Calculated properties

ScF3(100) (6-fold coordinated site), reaction Sc(PMe3)* + 3 F* → Sc vacancy + ScF3(PMe3)(g) at a top Sc atom (originally bonded to 6 F), 1.62 nm² supercell / r2SCAN+rVV10 (remark: not checked against measurements; a state may be metastable; includes a rearrangement of the surface; the vacancy's form may be peculiar to r2SCAN+rVV10) / energy change on desorption of the etch product 4.44 eV
α-AlF3(01-12) plus one AlF3 unit, reaction Al(acnac)2* + F* → AlF(acnac)2(g) (acnac = 4-iminopent-2-en-2-olate) at the added Al atom (originally bonded to 5 F), 1.92 nm² supercell / HSE06-D3(BJ)//r2SCAN+rVV10 (remark: not checked against measurements) / energy change on desorption of the etch product 3.45 eV
fluorinated monoclinic HfO2(-111), with 18.3 F per nm², reaction Hf(NMe2)* + 3 F* → Hf vacancy + HfF3(NMe2)(g) at a top Hf atom (originally bonded to 6 F; already out on the surface, 6.3 Å from its lattice site), in a rebuilt form of the surface, 1.31 nm² cell / RPBE//r2SCAN+rVV10 (remark: not checked against measurements; includes a rearrangement of the surface; the surface has many rebuilt forms, and lower ones may exist; the surface is metastable, as it has a lower form) / energy change on desorption of the etch product 0.27 eV
fluorinated rutile SnO2(110) surface with F coverage of 9.3 nm⁻², reaction Sn(PMe3)* + 4 F* → Sn vacancy + SnF4(PMe3)(g) at a top Sn atom (originally bonded to 5 O and 1 F), 1.29 nm² supercell / ωB97M-V//r2SCAN+rVV10 (remark: not checked against measurements; a state may be metastable; sensitive to the slab's thickness) / energy change on desorption of the etch product 5.04 eV
(001) facet of CuCl2, reaction Cu(CF3COO)2* → Cu vacancy + Cu(CF3COO)2(g) at a top Cu atom (originally bonded to 4 Cl), 1.67 nm² supercell / HSE06-D3(BJ)//r2SCAN+rVV10 (remark: not checked against measurements; a lower magnetic state may exist; its electronic state is in doubt) / energy change on desorption of the etch product 2.52 eV
(110) facet of ZnF2, reaction Zn(CF3COO)2* → Zn vacancy + Zn(CF3COO)2(g) at a top Zn atom (originally bonded to 5 F), 1.65 nm² supercell / rev-vdW-DF2//r2SCAN+rVV10 (remark: not checked against measurements; a state may be metastable) / energy change on desorption of the etch product 3.21 eV
fluorinated α-Al2O3(0001), θ(F) = 15.3 nm⁻², reaction Al(acnac)3* → Al vacancy + Al(acnac)3(g) (acnac = 4-iminopent-2-en-2-olate) at a top Al atom (originally bonded to 3 O and 3 F), 1.37 nm² supercell / ωB97M-V//r2SCAN+rVV10 (remark: not checked against measurements; a state may be metastable) / energy change on desorption of the etch product 1.98 eV
(100) facet of HfF4, reaction Hf(CF3COO)4* → Hf vacancy + Hf(CF3COO)4(g) at a top Hf atom (originally bonded to 6 F), 1.52 nm² supercell / r2SCAN+rVV10 (remark: not checked against measurements; a state may be metastable) / energy change on desorption of the etch product 4.63 eV
(001) facet of SnF4, reaction Sn(SCH3)2* + 2 F* → Sn vacancy + SnF2(SCH3)2(g) at a top Sn atom (originally bonded to 6 F), 1.65 nm² supercell / ωB97M-V//r2SCAN+rVV10 (remark: not checked against measurements; a state may be metastable) / energy change on desorption of the etch product 3.92 eV
α-PdCl2 (110), reaction Pd(NMe2)* + Cl* → Pd vacancy + PdCl(NMe2)(g) at a top Pd atom (originally bonded to 4 Cl), 1.55 nm² supercell / r2SCAN+rVV10 (remark: not checked against measurements; another spin state is close in energy) / energy change on desorption of the etch product 5.44 eV
β-ZrF4(100) with one added ZrF4 unit, reaction Zr(CF3COO)2* + 2 F* → ZrF2(CF3COO)2(g) at the added Zr atom (originally bonded to 6 F), 1.54 nm² cell / HSE06-D3(BJ)//r2SCAN+rVV10 (remark: not checked against measurements) / energy change on desorption of the etch product 2.91 eV
fluorinated (-111) surface of monoclinic HfO2 with 18.3 F atoms per nm², reaction Hf(en)* + 4 F* → Hf vacancy + HfF4(en)(g) (en = ethylenediamine) at a top Hf atom (originally bonded to 6 F; already out on the surface, 6.3 Å from its lattice site), with surface reconstruction, 1.31 nm² surface cell / ωB97M-V//r2SCAN+rVV10 (remark: not checked against measurements; includes a rearrangement of the surface; the surface has many rebuilt forms, and lower ones may exist; the surface is metastable, as it has a lower form) / energy change on desorption of the etch product 3.67 eV